Calculated properties

Task: estimate the r2SCAN+U result for Mn4SnH2Si4B2O18 (P-1).
Answer: valence-band hole effective mass at an angle of 19° to the reciprocal axis a* 5.0 mₑ, hole effective mass at 18° from [11−1] 15 mₑ and hole mass 19° off the c-axis 21 mₑ

Q: What does r2SCAN+rVV10 give for C4H17N8O4PS2 (P-1)?
A: The m_h* (∥ b) is 8.7 mₑ and the m_h* (6° from a) is 24 mₑ.

Task: estimate the r2SCAN+U+rVV10 result for Co(N2H5)2(SO4)2 (P-1).
Answer: hole effective mass at 12° from [101] 2.6 mₑ, m_h* (16° from b*) 5.5 mₑ and hole effective mass at 21° from [10−1] 34 mₑ

Task: estimate the r2SCAN result for A-type Lu2O3.
Answer: ab-plane hole mass 1.9 mₑ and m_h* along c 0.76 mₑ

Q: What does r2SCAN+rVV10 give for Tl3Tm2BiSe6 (C2/m)?
A: The hole effective mass at 3° from the c* axis is 0.21 mₑ, the m_h* (3° from a) is 0.49 mₑ and the m_h* (∥ b) is 0.51 mₑ.

Task: estimate the r2SCAN result for Hf2ON2 (P1).
Answer: hole effective mass at 5° from [101] 1.2 mₑ, hole effective mass at 14° from [011] 2.5 mₑ and hole effective mass at 14° from [110] 4.2 mₑ

Task: estimate the r2SCAN+rVV10 result for Rb2GdYSe4 (P-3m1).
Answer: ab-plane hole mass 0.64 mₑ

Q: What does r2SCAN+rVV10 give for Pd(NH3)2(NO2)2 (P-1)?
A: The m_h* (15° from a) is 3.8 mₑ, the hole effective mass at 20° from the c* axis is 9.6 mₑ and the m_h* (21° from b*) is 25 mₑ.

Task: estimate the r2SCAN+rVV10 result for K3NdPm2Te6 (C2/m).
Answer: m_h* (∥ b) 0.39 mₑ, m*_h,a 0.39 mₑ and hole effective mass perpendicular to the ab plane 2.0 mₑ

Task: estimate the r2SCAN result for Li3Tl3PtO8 (R-3m).
Answer: ab-plane hole mass 3.9 mₑ and m_h* along c 3.6 mₑ

Task: estimate the r2SCAN+rVV10 result for K3ScSb2Se6 (C2/m).
Answer: m_h* (∥ b) 0.36 mₑ and m*_h,a 0.43 mₑ

Task: estimate the r2SCAN+rVV10 result for NaAc5S8 (I-4).
Answer: ab-plane hole mass 1.3 mₑ and m_h* along c 2.2 mₑ

Task: estimate the r2SCAN+rVV10 result for Ba3YAs3 (P21/c).
Answer: m*_h,a 1.8 mₑ, m_h* (∥ b) 3.1 mₑ and hole effective mass perpendicular to the ab plane 7.4 mₑ

Task: estimate the r2SCAN+U result for LiPbCrCl6 (P-31c).
Answer: ab-plane hole mass 1.0 mₑ and m_h* along c 0.78 mₑ

Task: estimate the r2SCAN result for CaHf(SO4)3 (R3c).
Answer: ab-plane hole mass 25 mₑ and m_h* along c 7.2 mₑ

Q: What does r2SCAN+rVV10 give for FrAs4O6I (P6/mmm)?
A: The ab-plane hole mass is 0.66 mₑ.

Q: What does r2SCAN+U give for NiMn2O4 (P1)?
A: The m_h* (10° from b*) is 1.9 mₑ, the m_h* (9° from a) is 3.5 mₑ and the hole effective mass at 7° from the c* axis is 16 mₑ.

Q: What does r2SCAN+rVV10 give for ScPSe2S2 (P-1)?
A: The effective mass of holes at 5° to the b-axis is 1.2 mₑ, the m_h* (9° from a) is 1.8 mₑ and the hole effective mass at 9° from the c* axis is 1.9 mₑ.

Q: What does r2SCAN+rVV10 give for CsSmHgTe3 (Cmcm)?
A: The m*_h,a is 0.18 mₑ, the m_h* along c is 1.1 mₑ and the m_h* (∥ b) is 1.9 mₑ.

Task: estimate the r2SCAN result for AlIrF6 (R-3).
Answer: ab-plane hole mass 30 mₑ and m_h* along c 14 mₑ

Q: What does r2SCAN+rVV10 give for IO3 (P-1)?
A: The hole effective mass at 14° from [10−1] is 2.3 mₑ, the effective mass of holes at 18° to the b-axis is 7.2 mₑ and the hole effective mass at 24° from [111] is 15 mₑ.

Q: What does r2SCAN give for SmTbEr2N4 (P2/m)?
A: The m_h* (∥ b) is 0.46 mₑ, the hole effective mass at 11° from [101] is 0.49 mₑ and the hole effective mass at 11° from [10−1] is 0.51 mₑ.

Q: What does r2SCAN give for CaTi2IrO8 (Cmmm)?
A: The m_h* (∥ b) is 0.56 mₑ, the m*_h,a is 0.62 mₑ and the m_h* along c is 27 mₑ.

Task: estimate the r2SCAN+rVV10 result for Cs2SrBr2Cl2 (I4/mmm).
Answer: ab-plane hole mass 4.7 mₑ and m_h* along c 5.1 mₑ